DFT results

- InAl2NAs2 [Cm], O substituting for N, 1 in 6: DFT (r2SCAN) (remark: doubtful: a label or description may not fit the structure that was computed) ⟨d_NN⟩ (dopant site, 4-fold coordination) 2.260 Å
- LaYb3S6 [P2_1/m, #11], As_S center (site 1 of 6), 1 of 24 replaced: DFT (r2SCAN) ⟨d_NN⟩ (dopant site, 4-fold coordination) 2.442 Å, ΔV_atom/V_atom 2.523 %
- In4Al3As4Sb3 [Cm], Si substituting for Al (next to 3 As and 1 Sb), 1 in 9: DFT (r2SCAN) (remark: doubtful: the k-mesh, or the interpolation on it, may be too coarse) ⟨d_NN⟩ (dopant site, 4-fold coordination) 2.599 Å
- Bi2Si3O9 [P63/m], Rh substituting for Si, 1 in 6: hybrid DFT (HSE06) (remark: doubtful: the cells may differ in a second way, such as a distortion that only some of them made, so their differences needn't come from the stated change) ⟨d_NN⟩ (dopant site, 4-fold coordination) 1.899 Å
- calcium monoaluminate (CaAl2O4) [P2_1/m, #11], Ge_O center (site 2 of 4), 1 of 32 replaced: hybrid DFT (HSE06) (remark: doubtful: a label or description may not fit the structure that was computed) ⟨d_NN⟩ (dopant site, 4-fold coordination) 2.336 Å
- Hg3Zn2Se5 [Cm, #8], Bi_Hg center (site 2 of 3), 1 of 9 replaced: DFT (r2SCAN) ⟨d_NN⟩ (dopant site, 4-fold coordination) 2.866 Å, ΔV_atom/V_atom -2.394 %
- Ag3Cu3P2S8 [P1], Au substituting for Ag (site 3 of 3), 1 in 6: hybrid DFT (HSE06) (remark: doubtful: the result may have an error that comes from the set-up or the analysis) ⟨d_NN⟩ (dopant site, 4-fold coordination) 2.564 Å
- silver aluminium oxide (AgAlO2) [P6_3/mmc, #194], P_O center, 1 of 16 replaced: DFT (r2SCAN) ⟨d_NN⟩ (dopant site, 4-fold coordination) 2.487 Å, ΔV_atom/V_atom 6.142 %
- SiO2 [P6322], Na substituting for Si, 1 in 12: DFT (r2SCAN) (remark: doubtful: the cell's symmetry or starting geometry may have kept it from a lower structure) ⟨d_NN⟩ (dopant site, 4-fold coordination) 2.264 Å
- La5Si3O [Fmmm, #69], F_O center, 1 of 4 replaced: DFT (r2SCAN) ⟨d_NN⟩ (dopant site, 4-fold coordination) 2.501 Å, ΔV_atom/V_atom -0.236 %
- copper selenophosphate (Cu3PSe4) [No. 31], B atom occupying a Cu lattice site (site 2 of 2), dopant: B, 8.33%: DFT (r2SCAN) (remark: doubtful: the cells may differ in a second way, such as a distortion that only some of them made, so their differences needn't come from the stated change) ⟨d_NN⟩ (dopant site, 4-fold coordination) 2.254 Å
- zirconium(IV) molybdate (ZrMo2O8) [C2/m, #12], Ta_Mo center, 1 of 8 replaced: r2SCAN+rVV10 ⟨d_NN⟩ (dopant site, 4-fold coordination) 1.878 Å, ΔV_atom/V_atom 6.017 %
- PbZn3S4 [P-43m], B substituting for Zn, 1 in 12: DFT (r2SCAN) ⟨d_NN⟩ (dopant site, 4-fold coordination) 1.958 Å, ΔV_atom/V_atom -2.371 %
- bismuth orthogermanate (Bi4Ge3O12) [I-43d, #220], Pd_Ge center, 1 of 6 replaced: DFT (r2SCAN) ⟨d_NN⟩ (dopant site, 4-fold coordination) 1.936 Å, ΔV_atom/V_atom -0.346 %
- InGa2PAs2 [Cm, #8], Te_As center (next to 3 Ga and 1 In), 1 of 12 replaced: DFT (r2SCAN) ⟨d_NN⟩ (dopant site, 4-fold coordination) 2.749 Å, ΔV_atom/V_atom 2.316 %
- CsMnAs [P4/nmm], Sb substituting for Mn, 1 in 8: DFT-PBEsol ⟨d_NN⟩ (dopant site, 4-fold coordination) 2.776 Å
- strontium tungsten oxide (SrWO4) [C2/c, #15], Au_W center, 1 of 4 replaced: DFT (r2SCAN) ⟨d_NN⟩ (dopant site, 4-fold coordination) 1.897 Å, ΔV_atom/V_atom 1.159 %
- MgMn5O8 [I-4m2], Re substituting for Mn (site 1 of 2), 1 in 10: DFT (r2SCAN) (remark: not the ground state; doubtful: two programs disagree under PBEsol) ⟨d_NN⟩ (dopant site, 4-fold coordination) 1.889 Å
- α-quartz germanium(IV) oxide [P3_121, #152], Na_Ge center, 1 of 9 replaced: hybrid DFT (HSE06) ⟨d_NN⟩ (dopant site, 4-fold coordination) 2.331 Å, ΔV_atom/V_atom 3.937 %
- Ga3Al5N7As [Cm, #8], Sn_Ga center (site 1 of 3), 1 of 6 replaced: DFT (r2SCAN) (remark: doubtful: the result may have an error that comes from the set-up or the analysis) ⟨d_NN⟩ (dopant site, 4-fold coordination) 2.350 Å
- θ-aluminum(III) oxide, W_Al center (4-fold site), 1 of 12 replaced: hybrid DFT (HSE06) (remark: doubtful: a label or description may not fit the structure that was computed) ⟨d_NN⟩ (dopant site, 4-fold coordination) 2.047 Å
- MgAl2O4 spinel [Fd-3m], Mo substituting for Mg, 1 in 8: DFT (r2SCAN) (remark: doubtful) ⟨d_NN⟩ (dopant site, 4-fold coordination) 2.086 Å, ΔV_atom/V_atom 1.654 %
- 24R-carborundum, F_C center (site 1 of 8), with 12.5% fluorine: DFT (r2SCAN) (remark: doubtful: a label or description may not fit the structure that was computed) ⟨d_NN⟩ (dopant site, 4-fold coordination) 2.507 Å
- Ni2SiO4 [Fd-3m], Ag substituting for Si, 1 in 4: DFT (r2SCAN) ⟨d_NN⟩ (dopant site, 4-fold coordination) 2.110 Å, ΔV_atom/V_atom 4.272 %
- chalcopyrite copper indium ditelluride, Sb_Te center, 1 of 16 replaced: DFT (r2SCAN) ⟨d_NN⟩ (dopant site, 4-fold coordination) 2.651 Å, ΔV_atom/V_atom -0.298 %
- LaCu2BiO2Se2 [P4mm, #99], Cl_Se center (site 2 of 2), 1 of 8 replaced: DFT (r2SCAN) ⟨d_NN⟩ (dopant site, 4-fold coordination) 3.188 Å, ΔV_atom/V_atom 3.940 %
- chalcopyrite cadmium tin diarsenide, Al_Cd center, 1 of 8 replaced: DFT (r2SCAN) ⟨d_NN⟩ (dopant site, 4-fold coordination) 2.501 Å
- Sn2CN2O [Pccn], Br substituting for O, 1 in 8: DFT (r2SCAN) ⟨d_NN⟩ (dopant site, 4-fold coordination) 2.960 Å, ΔV_atom/V_atom 7.213 %
- Al2B6N5P3 [P3m1, #156], Se_P center (site 1 of 3), with 16.7% selenium: DFT (r2SCAN) (remark: doubtful: a label or description may not fit the structure that was computed) ⟨d_NN⟩ (dopant site, 4-fold coordination) 2.231 Å
- CaPS3, C_P center in a sheet, 1 of 6 replaced: hybrid DFT (HSE06) (remark: doubtful: the cell's symmetry or starting geometry may have kept it from a lower structure) ⟨d_NN⟩ (dopant site, 4-fold coordination) 1.811 Å
- Ga3Al5As3Sb5 [Cm], Se substituting for As (site 1 of 3), 1 in 9: DFT (r2SCAN) (remark: doubtful: the k-mesh, or the interpolation on it, may be too coarse) ⟨d_NN⟩ (dopant site, 4-fold coordination) 2.642 Å, ΔV_atom/V_atom 0.701 %
- Ba2CuO3 [Immm, #71], P_Cu center, with 11.1% phosphorus: DFT (r2SCAN) ⟨d_NN⟩ (dopant site, 4-fold coordination) 1.536 Å, ΔV_atom/V_atom 2.745 %